Calculated properties

| compound | system | theory | remark | vertical trap level above EV of orthorhombic HfO2 for charge 0 to -1 [eV] | E_rel (q: 0 → -1, after the vertical transition) [eV] | vertical trap level above EV of orthorhombic HfO2 for charge -1 to 0 [eV] | E_rel (q: -1 → 0, after the vertical transition) [eV] | ΔQ between the relaxed geometries of charge states 0 and -1 [amu^½ Å] |
|---|---|---|---|---|---|---|---|---|
| O-vacancy defect near the HfO2(100) (orthorhombic)/Al2O3 (amorphous) interface | depth 2.8 Å in o-HfO2 (from interface 2), 4-fold Hf-coordinated site | HSE | one site in one model; this method missed its lab check | 6.07 | 0.72 | 4.43 | 0.92 | 3.1 |